Relaxed structures from a DFT study of the reaction AsH2C(CH3)3(g) → AsHC(CH3)3* + H* (dissociative adsorption; AsHC(CH3)3 goes to the Ga atom and H to the As atom) at two top atoms that face each other across a trough (bare Ga and bare As) on clean GaAs(110)

They can include metastable forms and reference structures, such as a clean host or a free molecule. Learned potentials proposed many of the starting structures, and made any amorphous part.

A slab (As31C4Ga30H23), relaxed in r2SCAN+rVV10 with the first 24 atoms held:
88
Lattice="11.9806 0 0 0 11.2954 0 0 0 27.5" pbc="T T F"
H 0 0.529 6.033
H 3.994 0.529 6.033
H 7.987 0.529 6.033
H 1.997 3.73 6
H 5.99 3.73 6
H 9.984 3.73 6
H 0 6.176 6.033
H 3.994 6.176 6.033
H 7.987 6.176 6.033
H 1.997 9.378 6
H 5.99 9.378 6
H 9.984 9.378 6
As 0 1.412 7.282
As 3.994 1.412 7.282
As 7.987 1.412 7.282
Ga 1.997 2.824 7.282
Ga 5.99 2.824 7.282
Ga 9.984 2.824 7.282
As 0 7.06 7.282
As 3.994 7.06 7.282
As 7.987 7.06 7.282
Ga 1.997 8.472 7.282
Ga 5.99 8.472 7.282
Ga 9.984 8.472 7.282
Ga 0 5.57 9.24
Ga 3.998 5.57 9.239
Ga 7.982 5.571 9.241
Ga 0 11.222 9.243
Ga 3.994 11.224 9.246
Ga 7.988 11.223 9.243
As 1.998 4.161 9.293
As 5.99 4.155 9.297
As 9.982 4.163 9.292
As 1.997 9.81 9.291
As 5.99 9.811 9.291
As 9.984 9.809 9.291
As 0.001 1.323 11.265
As 3.994 1.319 11.271
As 7.987 1.321 11.264
Ga 2 2.741 11.264
Ga 5.99 2.74 11.276
Ga 9.982 2.742 11.262
As 0 6.956 11.267
As 3.994 6.961 11.264
As 7.985 6.961 11.267
Ga 1.995 8.38 11.253
Ga 5.989 8.386 11.256
Ga 9.985 8.378 11.253
As 1.999 9.824 13.236
As 5.988 9.834 13.242
As 9.981 9.828 13.232
As 5.991 4.144 13.273
As 2.004 4.167 13.27
As 9.979 4.17 13.266
Ga 0.002 5.582 13.331
Ga 4.012 5.581 13.32
Ga 7.97 5.58 13.327
Ga 0.001 11.237 13.319
Ga 3.992 11.254 13.34
Ga 7.985 11.254 13.326
Ga 2.005 2.324 14.834
Ga 9.982 2.324 14.821
Ga 1.981 8.003 14.802
Ga 5.989 8.009 14.804
Ga 10.002 8.01 14.8
Ga 5.988 2.499 15.073
As 0 1.14 15.481
As 3.994 1.132 15.487
As 7.99 1.135 15.468
As 3.986 6.826 15.464
As 8 6.834 15.466
As 11.979 6.805 15.486
As 5.858 3.923 17.231
H 6.096 5.405 17.165
H 8.711 2.958 17.713
H 4.466 3.937 17.806
H 8.606 4.667 18.176
H 6.901 1.322 18.384
C 8.393 3.646 18.5
C 6.92 3.452 18.848
C 6.619 1.998 19.194
H 5.562 1.845 19.421
H 9.001 3.439 19.386
H 6.701 5.43 19.731
C 6.505 4.386 19.978
H 7.196 1.715 20.081
H 5.447 4.28 20.226
H 7.084 4.14 20.875

A slab (As31C4Ga30H23), relaxed in r2SCAN+rVV10 with the first 24 atoms held:
88
Lattice="11.9806 0 0 0 11.2954 0 0 0 27.5" pbc="T T F"
H 0 0.529 6.033
H 3.994 0.529 6.033
H 7.987 0.529 6.033
H 1.997 3.73 6
H 5.99 3.73 6
H 9.984 3.73 6
H 0 6.176 6.033
H 3.994 6.176 6.033
H 7.987 6.176 6.033
H 1.997 9.378 6
H 5.99 9.378 6
H 9.984 9.378 6
As 0 1.412 7.282
As 3.994 1.412 7.282
As 7.987 1.412 7.282
Ga 1.997 2.824 7.282
Ga 5.99 2.824 7.282
Ga 9.984 2.824 7.282
As 0 7.06 7.282
As 3.994 7.06 7.282
As 7.987 7.06 7.282
Ga 1.997 8.472 7.282
Ga 5.99 8.472 7.282
Ga 9.984 8.472 7.282
Ga -0.001 5.57 9.239
Ga 3.998 5.571 9.242
Ga 7.983 5.568 9.236
Ga 0.001 11.223 9.243
Ga 3.992 11.222 9.241
Ga 7.986 11.225 9.246
As 1.998 4.164 9.291
As 5.99 4.153 9.3
As 9.983 4.16 9.293
As 1.997 9.808 9.292
As 5.99 9.811 9.29
As 9.984 9.811 9.29
As 0.004 1.32 11.267
As 3.992 1.323 11.259
As 7.987 1.32 11.271
Ga 1.998 2.746 11.261
Ga 5.991 2.741 11.283
Ga 9.984 2.739 11.264
As 3.995 6.961 11.269
As 7.986 6.963 11.255
As 11.979 6.955 11.266
Ga 1.994 8.376 11.254
Ga 5.99 8.388 11.255
Ga 9.985 8.382 11.251
As 1.998 9.814 13.242
As 5.987 9.841 13.237
As 9.982 9.829 13.234
As 2.002 4.17 13.267
As 5.99 4.152 13.281
As 9.979 4.168 13.266
Ga 0 5.582 13.33
Ga 4.009 5.585 13.332
Ga 7.973 5.583 13.306
Ga 0.002 11.235 13.323
Ga 3.983 11.252 13.314
Ga 7.986 11.256 13.339
Ga 1.995 2.324 14.823
Ga 9.974 2.329 14.832
Ga 2 7.993 14.816
Ga 5.989 8.014 14.795
Ga 10.007 8.005 14.794
Ga 5.989 2.485 15.05
As 7.996 6.833 15.435
As 3.98 1.124 15.462
As 7.987 1.136 15.487
As 11.975 1.143 15.483
As 0.004 6.802 15.486
As 4.006 6.815 15.485
H 8.576 4.6 17.409
As 5.749 3.472 17.454
H 4.412 4.083 17.791
H 6.704 6.303 17.911
H 5.516 2.154 18.148
H 8.616 3.051 18.277
C 8.381 4.115 18.367
C 6.941 4.337 18.821
C 6.593 5.819 18.882
H 9.061 4.548 19.107
H 5.572 5.977 19.237
H 7.276 6.315 19.579
H 6.944 2.61 20.149
C 6.685 3.669 20.166
H 5.643 3.765 20.477
H 7.306 4.155 20.925
